DFT results

La₄Pd₃O₁₀ [I4/mmm, #139] by PBE (remark: doubtful) -> density of states within about 0.4 eV of the Fermi level 0.155 states/eV per atom
TaNbN₂ [P6̄m2, #187], P6̄m2 configuration, 62% heteroatomic pairs by r²SCAN -> density of states within about 0.4 eV of the Fermi level 0.067 states/eV per atom